Simulation summary

| compound | system | functional | remark | result | measured |
|---|---|---|---|---|---|
| MoSi2(001) (I4/mmm) on a BaTiO3(100) (Amm2) substrate | - | r2SCAN+rVV10 with HSE06 band edges | this method failed a lab check: a barrier's change between two metals on one substrate | Schottky barrier height for electrons 0.15 eV; Schottky barrier height for holes 3.36 eV | - |
| Hf4CuSi4 deposited on Si(110) | - | r2SCAN with HSE06 band edges | this method failed its lab check | Schottky barrier height for electrons 0.26 eV; Schottky barrier height for holes 0.86 eV | - |
| I4/mmm La2BiO2(101) on Pnma La2TiO5(100) | - | r2SCAN+rVV10 with HSE06 band edges | this method failed a lab check: a barrier's change between two metals on one substrate | Schottky barrier height for electrons 0.65 eV; Schottky barrier height for holes 4.45 eV | - |
| Fm-3m Pd(111) on P63/mmc Li3As(0001) | - | r2SCAN+rVV10 with HSE06 band edges | this method failed a lab check: a barrier's change between two metals on one substrate | Schottky barrier height for electrons 0.19 eV; Schottky barrier height for holes 0.89 eV | - |
| TiSi2 deposited on Si(001), with Au segregation | - | r2SCAN with HSE06 band edges | this method failed its lab check | Schottky barrier height for electrons 0.58 eV; Schottky barrier height for holes 0.54 eV | - |
| HfSi on Si(001), with segregated Ca | - | r2SCAN with HSE06 band edges | this method failed its lab check | Schottky barrier height for electrons 0.25 eV; Schottky barrier height for holes 0.87 eV | - |
| Ag3Sn(100) (Pmmn) on an AgTcO4(101) (I4_1/a) substrate | - | r2SCAN+rVV10 with HSE06 band edges | this method failed a lab check: a barrier's change between two metals on one substrate | Schottky barrier height for electrons 0.26 eV; Schottky barrier height for holes 2.25 eV | - |
| Ir3Ge7(110) (Im-3m) on a Si2CN4(100) (Aea2) substrate | - | r2SCAN+rVV10 with HSE06 band edges | this method failed a lab check: a barrier's change between two metals on one substrate | Schottky barrier height for electrons 3.25 eV; Schottky barrier height for holes 2.52 eV | - |
| interfacial tin impurity on germanium lattice sites, TiGe2(010) on Ge(001) | incorporated dose: 1.24x10^14 at/cm2 | HSE06 | an idealized interface; the same calculation in r2SCAN failed its lab check | electron injection barrier at the contact 0.62 eV; barrier height for hole injection from the contact 0.13 eV | - |
| Ta5As4 deposited on Si(110) | - | r2SCAN with HSE06 band edges | this method failed its lab check | Schottky barrier height for electrons 0.83 eV; Schottky barrier height for holes 0.28 eV | - |
| WTe2(001) (Pmn2_1) on a LuNiSb(110) (F-43m) substrate | - | r2SCAN+rVV10 with HSE06 band edges | this method failed a lab check: a barrier's change between two metals on one substrate | Schottky barrier height for electrons 0.40 eV; Schottky barrier height for holes -0.05 eV | - |
| YIn deposited on Ge(110) | - | r2SCAN with HSE06 band edges | this method failed its lab check | Schottky barrier height for electrons 0.44 eV; Schottky barrier height for holes 0.21 eV | - |
| Be5Au deposited on BAs(110) | - | r2SCAN with HSE06 band edges | this method failed its lab check | Schottky barrier height for electrons 1.63 eV; Schottky barrier height for holes 0.13 eV | - |
| Ta5B6 deposited on c-BN(001) | - | r2SCAN with HSE06 band edges | this method failed its lab check | Schottky barrier height for electrons 3.09 eV; Schottky barrier height for holes 2.69 eV | - |
| Lu3Si5 deposited on CdTe(110) | - | r2SCAN with HSE06 band edges | this method failed a lab check: a barrier's change between two contacts on one III–V crystal; this method failed a lab check: a barrier's change between two nitrides or other such compounds on Si or Ge | Schottky barrier height for electrons 0.13 eV; Schottky barrier height for holes 1.12 eV | - |
| ZrN(100) (Fm-3m) on a CuAlS2(101) (I-42d) substrate | - | r2SCAN+rVV10 with HSE06 band edges | this method failed a lab check: a barrier's change between two metals on one substrate | Schottky barrier height for electrons 2.02 eV; Schottky barrier height for holes 1.12 eV | - |
| Nb(110) (Im-3m) on a Ga2AsP(100) (P-4m2) [zincblende (110)] substrate | - | r2SCAN+rVV10 with HSE06 band edges | this method failed a lab check: a barrier's change between two metals on one substrate | Schottky barrier height for electrons 0.84 eV; Schottky barrier height for holes 0.92 eV | - |
| C49-TiSi2 deposited on N-terminated diamond(111) | - | r2SCAN with HSE06 band edges | this method failed its lab check | Schottky barrier height for electrons 1.91 eV; Schottky barrier height for holes 3.39 eV | - |
| Nb4O5(201) (P4_2/nmc) on an Al5C3N(0001) (P6_3/mmc) substrate | - | r2SCAN+rVV10 with HSE06 band edges | this method failed a lab check: a barrier's change between two metals on one substrate | Schottky barrier height for electrons 0.72 eV; Schottky barrier height for holes 1.58 eV | - |
| interface between TiSi(101) and Si(001) | - | HSE06 | an idealized interface; the same calculation in r2SCAN failed its lab check | electron injection barrier at the contact 0.60 eV; barrier height for hole injection from the contact 0.56 eV | - |
| YH2 on β-Ga2O3(100) | - | r2SCAN with HSE06 band edges | this method failed its lab check | Schottky barrier height for electrons -0.04 eV; Schottky barrier height for holes 4.23 eV | - |
| Zr3Ga2 deposited on Ge(111) | - | r2SCAN with HSE06 band edges | this method failed its lab check | Schottky barrier height for electrons 0.56 eV; Schottky barrier height for holes 0.10 eV | - |
| HfN deposited on GaP(001) | - | r2SCAN with HSE06 band edges | this method failed a lab check: a barrier's change between two contacts on one III–V crystal; this method failed a lab check: a barrier's change between two nitrides or other such compounds on Si or Ge | Schottky barrier height for electrons 1.10 eV; Schottky barrier height for holes 1.13 eV | - |
| Ir deposited on Ge(111) | - | r2SCAN with HSE06 band edges | - | Schottky barrier height for electrons 0.66 eV; Schottky barrier height for holes 0.00 eV | Ir on Ge: Schottky barrier for electrons = 0.42 eV (300 K, n-type, highest reported value) |